1. O dangling bond (backed by one Si) with added CH3 near the interface of SiO2 on Si(001), 4.0 angstroms inside the SiO2 (amorphous) from interface 1: HISS (remark: one site in one model; shallow levels aren't counted; a lower structure may be missing) stable charge across the gap of Si 0.00 e